r²SCAN on HSE06 geometries predicts that a B substitutional on Al paired with a B substitutional on Al in w-AlN (charge -1, spin 1/2, about C1 symmetry, nucleus: Al with 4 N at 1.89 to 1.94 Å, 2.47 Å from the atom with the most spin) (remark: this charge is never the stable one; the isotropic part lacks core polarization) has an isotropic component of the aluminum-27 hyperfine interaction of -11.2 MHz and an axial part b of the aluminum-27 hyperfine interaction (A∥ = A_iso + 2b) of 6.17 MHz.